DFT results

formula  symmetry  system  method  remark  result
RhBiSb  P21/c  -  r²SCAN  -  shear elastic modulus 55 GPa; tensile modulus 139 GPa
SrPtGe$_2$Si$_2$O$_{10}$  P-42$_1$c, no. 114  -  PBE0  -  calculated minimum vertical gap between the valence and conduction bands 4.76 eV; ρ$_{calc}$ 4.61 g/cm^3; energy relative to the most stable decomposition products 20 meV/atom
NaLa$_4$Pd$_{15}$  R-3m, no. 166  -  r²SCAN  the magnetic order is undecided  largest atom-resolved magnetic moment 0.30 μ_B; saturation magnetization 0.02 T; absolute value of the spin polarization at E$_F$ 18 %; energy by which FM order is favored over the best competing order 0.0 meV per magnetic atom
Mg$_8$ScZr$_7$N$_{16}$  P-42m, no. 111  -  r²SCAN  -  cell volume per atom 11.4 A^3/atom
MgNiIr$_5$CdB$_2$  P2/m, no. 10  (2 0 -1)-oriented surface  r²SCAN  -  surface energy γ 2.05 J/m^2
GaNb$_4$Se$_9$  P3m1, no. 156  -  r2SCAN+rVV10  -  ρ$_{calc}$ 4.62 g/cm^3; energy relative to the most stable decomposition products 190 meV/atom; cohesive energy 4.66 eV atom⁻¹; Fermi-level density of states 0.52 per eV per atom
In$_2$GaN$_3$  Cm, no. 8  O replacing N  the study of a defect (r2SCAN, against HSE06's band edges)  -  energy of formation of the defect with the Fermi energy at the gap centre, in the growth limit that favours it -0.70 eV
BaV$_2$WO$_6$  Amm2, no. 38  (1 0 0)-oriented surface  r²SCAN  -  surface energy γ 1.09 J/m^2
ordered W$_{0.5}$Mo$_{0.5}$S$_2$  Amm2, no. 38  -  rev-vdW-DF2  -  net magnetic moment μ 0.00 μB/atom
NaBiTeS  P4/nmm  -  HSE  -  calculated band gap 1.13 eV
Sr$_{15}$Ti$_{16}$GeO$_{48}$  Fmm2, no. 42  -  r²SCAN  -  cell volume per atom 12.0 A^3/atom
rock-salt strontium oxide  Fm-3m, no. 225  -  an optimally tuned hybrid (PBE-based, with a spin-orbit correction)  -  calculated difference between the minimum direct gap and the fundamental gap with the optimally tuned hybrid functional 0.05 eV
Li$_9$Ti$_{20}$N$_{30}$  C2, no. 5  -  r²SCAN  -  shear elastic modulus 138 GPa; tensile modulus 335 GPa
Fe2Al3  I4/mmm  -  r2SCAN, from the Fermi surface  -  mean plasma frequency 2.97 eV
Hf$_{14}$Ge$_3$N$_{12}$  P-6m2, no. 187  -  r²SCAN  -  ρ$_{calc}$ 12.81 g/cm^3; Fermi-level density of states 0.252 per eV per atom
NiP$_4$  P2$_1$/c, no. 14  -  r²SCAN  -  E$_{form}$ -0.22 eV atom⁻¹
CuZn2GaTe4  Pc  -  r²SCAN  -  E$_{form}$ -0.44 eV atom⁻¹
Ac$_2$O$_2$Te  I4/mmm, no. 139  -  r²SCAN  -  average surface energy of the equilibrium crystal shape 0.70 J/m^2; largest {hkl} Wulff area fraction 74 %; equilibrium morphology flatness 1.36; crystal elongation from the Wulff construction 1; sphericity of the equilibrium crystal shape 0.89; E$_{form}$ (5 nm NP) -3.138 eV atom⁻¹
NiAs-type PtPb  -  (10-10)-oriented surface  RPBE  -  DFT-RPBE adsorption energy E$_{ads}$ of H -0.43 eV
Al$_3$SbTe$_3$  P-3m1, no. 164  -  r2SCAN+rVV10  -  cell volume per atom 32.8 A^3/atom
Ga$_4$Nb$_3$O$_{14}$  P-1, no. 2  -  r²SCAN  -  cell volume per atom 11.0 A^3/atom
Zr$_2$Co$_3$Ga  P6$_3$/mmc, no. 194  (20-21)-oriented surface, without spin polarization  GGA-PBEsol  -  surface energy γ 2.38 J/m^2
Zn2BeTe3  Imm2  -  G0W0@r2SCAN (with r2SCAN's spin-orbit coupling added)  -  smallest direct bandgap in single-shot GW (G₀W₀) with spin–orbit effects 2.94 eV; calculated energy difference between the lowest direct and fundamental quasiparticle gaps (G₀W₀ including spin–orbit coupling) 0.08 eV
BaCa$_2$Ru$_2$O$_7$  P4$_2$/mnm, no. 136  (0 0 1)-oriented surface  r²SCAN  on (001), O next to Ca, H to O  r2SCAN final-state (FS) energy of H$_2$O split into neighbouring adsorbates -1.40 eV